When Cu(acac)2 adsorbed on Al-terminated θ-CuAl2(001) precovered with 5.5 C2H5 per nm² (1.83 nm² cell, acac: acetylacetonate) is calculated with rev-vdW-DF2 (remark: the surface itself rearranges; the layer rearranges into a higher form than its reference, and a lower one may exist; an adsorbed state may be short-lived; it may split as it lands), the Δφ on adsorption is -0.67 eV. When Al(Me-amd)I adsorbed on Al-terminated Ni2Al3(10-11) (Me-amd: N,N'-dimethylacetamidinate) is calculated with rev-vdW-DF2, the work function change upon adsorption at one adsorbate per 1.21 nm² is 0.24 eV and the highest harmonic vibrational frequency of the adsorbate is 3007 cm-1. We ran r2SCAN+rVV10 on B2H6 adsorbate on the clean (111) surface of aluminum (coverage 0.91 per nm², intact) and found that its ΔΦ is -0.04 eV.